Calculated properties

compound	space group	case	method	remark	result
B2NAs	P-4m2	[001] axis strained uniaxially by -1.6%	r²SCAN	-	lowest optical phonon at the zone centre (negative if imaginary) 320.2 cm⁻¹
InAl2P2Sb	I-4m2	at p = 4 GPa	HSE	-	calculated band gap 1.6 eV
CaYCdAg	F-43m	-	MACE-MPA-0 (machine-learned potential)	-	energy of formation -0.3 eV/atom
Zr2N2O	C2/m	-	r²SCAN	-	volume 14 Å³/atom
CaO2	Cmcm	-	DFT-LDA	doubtful: it relaxed to a cell whose proportions differ from the given one's by over 8%; without LO-TO splitting	top optical phonon 894 cm-1
MgPb2Zn2S5	R3m	-	optB86b-vdW	-	calculated band gap 0.4 eV
Al3PAs2	Imm2	-	PET-MAD-S 1.6 (machine-learned potential)	-	lowest optical phonon at the zone centre (negative if imaginary) 100.8 cm⁻¹; mean lattice thermal conductivity at 300 K 54.61 W/(m K); mean lattice thermal conductivity at 300 K with a single isotope of each element 54.61 W/(m K)
CsRbAuF6	Cm	-	vdW-DF-cx	doubtful: the average over energy may be far from the value at the Fermi level itself, and can even change the other way	density of states within about 0.2 eV of the Fermi level 0.599 states/eV per atom
RbMgAgTe2	I-4m2	-	r²SCAN	doubtful: two programs disagree under PBEsol	birefringence (extraordinary less ordinary index) -0.150
ordered SiSe1.5S0.5	C2	-	PET-OMAD-S+D3(BJ) (machine-learned potential)	doubtful: it relaxed to a cell whose proportions differ from the given one's by over 8%	mean lattice thermal conductivity at 300 K 4.787 W/(m K); mean lattice thermal conductivity at 300 K with a single isotope of each element 4.940 W/(m K)
Ba2Y2AgAuSe2Te4	Amm2	-	WC	-	mean electron mass 0.58 m_e
Y6InBiCO	F-43m	-	BEEF-vdW	-	energy of formation -1.0 eV/atom
InGaS2	P21/m	+0.8% biaxial strain in the (010) plane	DFT-LDA	-	lowest optical phonon at the zone centre (negative if imaginary) 35.07 cm⁻¹
ordered NiGa0.25Al0.75	P4/mmm	-	DFT-LDA	-	density of states within about 0.2 eV of the Fermi level 0.410 states/eV per atom
Nb4W	R-3m	-	HSE	without LO-TO splitting	top optical phonon 223 cm-1
Ag2BiGaO4	P-3m1	-	GGA-PBEsol	-	volume 15 Å³/atom